Calculated properties

CpRh(η4-C4H6)/O₃ thermal ALD process for Rh on Rh(111), doses: 10 Pa for 2 s then 100 Pa for 10 s, with 5 s purges
functional: a mean-field microkinetic model on optB88-vdW//rev-vdW-DF2 (worse than guessing on published processes)
remark: this model missed its lab check; the precursor already loosens a ligand as it lands; the model has no sink for the precursor's carbon, so any that stays limits growth; no growth of Rh, with solid RhO2 favoured; that may be false, as this functional puts deposition too far uphill
net Rh GPC at 100 °C: 0.00 atoms/nm²